Simulation summary

Within optB88-vdW//rev-vdW-DF2, the splitting of surface-bound Si2H6 into adsorbed SiH3SiH2 and one hydrogen adatom on the silicon-terminated (112) face of tetragonal MoSi2 precovered with 8.1 chlorine atoms per square nanometer (simulation cell of 1.24 nm² in the surface plane) (remark: the same calculation in rev-vdW-DF2 missed its lab check on clean surfaces' barriers; the layer has a lower arrangement that the search missed; the saddle has no imaginary mode on a rigid slab; the surface itself rearranges; the layer rearranges into a higher form than its reference, and a lower one may exist; may include a further rebuilding of the surface) is found to have a transition-state energy relative to the gas-phase reactant of 0.43 eV and a transition-state energy relative to that on the clean surface, both referenced to the gas phase of 0.40 eV. Y on Hf's site in a stack of amorphous HfO2 between TiN(001) electrodes (2.4 angstrom from the electrode's outer atomic plane at interface no. 1, bonding partners 1 N and 5 O, 8.6×10¹³ per square centimetre) was studied in hybrid DFT (HSE06) (remark: one site in one model), where its ΔN_Bader of the electrode due to the defect (positive for electrons gained) equals -0.35 and its Bader effective charge of the Y atom (negative = electrons gained) equals 2.21 e. A surface Cu atom (bonded to 9 Cu, and to N and Co of the adsorbate; 0.1 Å below the adsorbate-free surface's top heavy atom) beside intact adsorbed Co(CO)3(NO) on adsorbate-free Cu (111) facet (1.14 nm⁻² coverage) was studied in RPBE ΔSCF on r2SCAN+rVV10 geometries (remark: its lab check passed, but had no case like this), where its Cu 2p3/2 core-level binding energy (CLBE, Fermi-level reference, aligned to one measured peak) equals 932.98 eV and its XPS chemical shift of Cu 2p3/2 from the substrate component equals 0.17 eV. The etch step (*O)SiF3 + HF(g) + NH3(g) → *OH + NH3(g) + SiF4(g) (HF breaking the last Si-O back bond, with NH3 as the proton's relay; once the site has reacted with 2 HF) on hydroxylated α-quartz SiO2(10-10) with 7.6 vicinal silanols nm⁻² (periodic slab with a lateral area of 1.31 nm²) was studied in transition-state theory on rev-vdW-DF2//r2SCAN+rVV10 (remark: r2SCAN+rVV10 missed its lab check on barriers; a higher saddle may lie on the way; a proton is already shared or passed in the adsorbed state; the products lie above the transition state), where its common logarithm of the rate coefficient in s⁻¹ for crossing the barrier from the adsorbed state at 25 °C equals -10.6, its common logarithm of the rate coefficient in s⁻¹ for crossing the barrier from the adsorbed state at 250 °C equals -0.6 and its common logarithm of the rate coefficient in s⁻¹ for crossing the barrier from the adsorbed state at 600 °C equals 4.8.